{"formula": "Hf2Ni3Au", "sg": "P4mm", "xc": "r2SCAN", "absorption of a small sphere in water (400 to 700 nm) [μm²/μm³]": 8.4, "absorption of a small sphere in water (700 to 1350 nm) [μm²/μm³]": 7.6}